Simulation summary

compound; symmetry; functional; remark; result
Pt₃Pd; Pm3̄m, No. 221; r2SCAN meta-GGA; -; V/N 15.2 A^3/atom
Mn2OF3; Pnma; r2SCAN+U; -; net spin moment 0.00 μB per atom
junitoite (CaZn₂Si₂O₇·H₂O); -; r2SCAN meta-GGA; -; "∂E_g/∂p 48.7 meV/GPa; calculated ∂E_g/∂(ln V) -4.92 eV; calculated rate of change of the minimum vertical gap with the natural logarithm of volume -5.04 eV; bulk modulus 101 GPa"
Co2C; Pnnm; r2SCAN meta-GGA; metallic, and in good metals electrons carry most of the heat; "electronic contribution to the thermal conductivity at room temperature (Wiedemann–Franz law) 61 W/(m K); Pugh's ratio B/G 2.14; longitudinal speed of sound 7.08 km/s; transverse acoustic velocity 3.79 km/s; average elastic wave velocity v_m 4.24 km/s; Debye characteristic temperature 606 K; minimum lattice thermal conductivity κ_min 1.9 W/(m K)"
IrRhNb₁₄; Cmmm, No. 65; r2SCAN meta-GGA; -; "4d-projected local density of states at the Fermi level per eV per niobium atom 0.77; 4d-projected local density of states at the Fermi level per eV per rhodium atom 0.43; 5d-projected local density of states at the Fermi level per eV per iridium atom 0.39"
LaHBr₂; P6₃/mmc, No. 194; r2SCAN+rVV10 shifted to the HSE06 gap; -; "static refractive index n(0) 2.03; ion-clamped dielectric constant 4.12; 589 nm refractive index 2.09; long-wavelength Δn 0.080; birefringence at 589 nm 0.092; Abbe value 25"
Ga₄Cu₃PtCa₂; P4̄m2, No. 115; r2SCAN meta-GGA; -; "bare conduction-electron plasma energy E_p 5.58 eV; lowest principal unscreened plasma frequency 3.47 eV; lowest plasmon frequency 13.24 eV; −Re(ε)/Im(ε) at a wavelength of 633 nm 1.2; fraction of incident sunlight absorbed by an opaque specimen 26 %; visible light transmittance of a 10 nm film 33 %"
ZrTiAl4; F-43m; r2SCAN meta-GGA; -; "4d-projected local density of states at the Fermi level per eV per zirconium atom 0.45; 3d-projected local density of states at the Fermi level per eV per titanium atom 0.59; 3p-projected local density of states at the Fermi level per eV per aluminum atom 0.019"
Ag₇Cu₂; I4/mmm, No. 139; r2SCAN meta-GGA; -; "plasma frequency ω_p 8.31 eV; Fermi velocity v_F (rms) 12.6 ×10⁵ m/s; ρλ 9.32 ×10⁻¹⁶ Ω m²; lowest free-carrier plasma energy 8.07 eV; maximum plasma frequency 8.77 eV; ρλ along the most favorable axis 9.21 ×10⁻¹⁶ Ω m²"
AmMn₄LaCa₂O₁₂; Pm, No. 6; r2SCAN+U; -; "3d-projected local density of states at the Fermi level per eV per calcium atom 0.008; 5d-projected local density of states at the Fermi level per eV per lanthanum atom 0.018; 4f-projected local density of states at the Fermi level per eV per lanthanum atom 0.007; 3d-projected local density of states at the Fermi level per eV per manganese atom 0.32; 6d-projected local density of states at the Fermi level per eV per americium atom 0.031; 5f-projected local density of states at the Fermi level per eV per americium atom 1.88"
MnAsO₄; Cmmm, No. 65; r2SCAN+U; -; "second-order elastic constant C44 59.7 GPa; second-order elastic constant C55 168 GPa; second-order elastic constant C66 30.3 GPa"
Cu₈BaP₄; I4/m, No. 87; r2SCAN meta-GGA; -; "second-order elastic constant C11 174 GPa; second-order elastic constant C12 87.3 GPa; second-order elastic constant C13 60.3 GPa; second-order elastic constant C33 161 GPa; second-order elastic constant C44 39.0 GPa; second-order elastic constant C66 32.7 GPa"
C₁₄H₂₀CoN₁₀O₈; P1̄, No. 2; r2SCAN+rVV10; -; "mean Co Bader volume 9.1 Å3; mean C Bader volume 7.0 Å3; mean O Bader volume 16.3 Å3; mean N Bader volume 15.0 Å3; mean H Bader volume 3.7 Å3"
InMgYS₄; Imma, No. 74; r2SCAN meta-GGA; -; bulk elastic modulus 71 GPa
InRh₄Zr₃; Pmma, No. 51; r2SCAN meta-GGA; -; "R at λ = 450 nm 46 %; R at λ = 550 nm 42 %; R at λ = 633 nm 41 %; R at λ = 650 nm 42 %"
AgNa₅P₂; P6₃/mmc, No. 194; r2SCAN meta-GGA; -; "electron mass m* in the basal (ab) plane 0.56 m_0; m_e*[001] 0.34 m_0"
V₄RuS₈; P6₃/mmc, No. 194; r2SCAN meta-GGA; -; "ruthenium electric field gradient (V_zz) 8.84 ×10²¹ V/m²; asymmetry parameter η of the Ru EFG tensor 0.04; Ru quadrupolar coupling magnitude 98.3 MHz; highest zero-field quadrupole resonance frequency of the Ru nuclei 29.5 MHz"
InVTi₂; P4/mmm, No. 123; r2SCAN meta-GGA; -; average spin moment m_s per V site including the moments it induces 1.14 Bohr magnetons
In₅MgSc₆; Immm, No. 71; r2SCAN meta-GGA; -; "hyperbolic window width 0.00 eV; average imaginary part of the interband relative permittivity (800–2500 nm) 29"
SnFe₂Cl₈; C2/m, No. 12; r2SCAN+U+rVV10; -; "formation energy relative to the convex hull 145 meV atom⁻¹; calculated density 2.78 g/cc; formation energy E_f calculated with spin–orbit coupling (SOC) -1.013 eV/atom"
CuPt₂Sc₄; R3̄m, No. 166; r2SCAN meta-GGA; -; "avg. Bader charge (Sc) 1.56 e; avg. Bader charge (Pt) -2.67 e; avg. Bader charge (Cu) -0.92 e"
GaPdMg₂; P2₁/m, No. 11; r2SCAN meta-GGA; -; "shortest Pd–Ga bond length 2.58 angstrom; shortest Mg–Pd bond length 2.73 angstrom"
NbAl₃Ca₃Si₂O₁₄; P321, No. 150; r2SCAN meta-GGA; -; "shear modulus 50.5 GPa; modulus of elasticity in tension 132 GPa; Poisson's ratio σ 0.31; calculated density 3.49 g/cc; bulk modulus 111 GPa; universal elastic anisotropy (A_U) 0.17"
Au₇Ca₂; Cmcm, No. 63; r2SCAN meta-GGA; -; maximum ρλ over the transport axes 20.6 ×10⁻¹⁶ Ω m²
CeCaLi₂S₄; P2/m, No. 10; r2SCAN with spin–orbit coupling; -; "spin splitting ΔE_VB 0.00 meV; valence-band spin-splitting coefficient α 0.00 eV Å; conduction-band spin splitting 0.00 meV; coefficient α of the linear-in-k spin splitting in the conduction band 0.00 eV Å"
V4Cr3; R-3m; r2SCAN meta-GGA; -; "R at λ = 450 nm 56 %; R at λ = 550 nm 59 %; R at λ = 633 nm 61 %; R at λ = 650 nm 61 %"
Cu₂ScY; P4/mmm, No. 123; r2SCAN meta-GGA; metallic, and in good metals electrons carry most of the heat; "electronic contribution to the thermal conductivity at room temperature (Wiedemann–Franz law) 31 W/(m K); Pugh's ratio B/G 2.16; longitudinal speed of sound 4.85 km/s; transverse acoustic velocity 2.60 km/s; average elastic wave velocity v_m 2.90 km/s; Debye characteristic temperature 325 K; minimum lattice thermal conductivity κ_min 0.79 W/(m K)"
Np₂CoCsS₄; Cmcm, No. 63; HSE06 hybrid DFT; -; calculated E_g^dir 0.42 eV
C₉H₁₁ClCu₂O₁₀; Cmcm, No. 63; r2SCAN+rVV10; -; "electron occupation of the 2p subshell per oxygen atom 4.8; barycentre of the filled part of the O 2p band referenced to the valence band edge E_v -4.28 eV; electron occupation of the 3p subshell per chlorine atom 5.6; barycentre of the filled part of the Cl 3p band referenced to the valence band edge E_v -2.12 eV"
BiS₂; C2/m, No. 12; r2SCAN+rVV10; -; "CB effective mass m_n* within the layers 0.44 m_0; electron DOS effective mass 0.85 m_0; effective density of states for electrons at room temperature 2e+19 per cm³; ΔE to next CB 0.44 eV; hole eff. mass 0.39 m_0; hole effective mass parallel to the layers 0.28 m_0"
ordered In₀.₅Ga₀.₂₅Al₀.₂₅Te; C2, No. 5; r2SCAN+rVV10; -; "hole effective mass along the b axis 0.61 m_0; hole effective mass at 2° from the normal to the bc plane 0.79 m_0; m_h* (2° from c) 0.95 m_0"
HgPdNa; Imma, No. 74; r2SCAN meta-GGA; -; "plasma frequency ω_p 5.20 eV; Fermi velocity v_F (rms) 9.17 ×10⁵ m/s; ρλ 17.1 ×10⁻¹⁶ Ω m²; lowest free-carrier plasma energy 4.69 eV; maximum plasma frequency 5.48 eV; ρλ along the most favorable axis 15.9 ×10⁻¹⁶ Ω m²"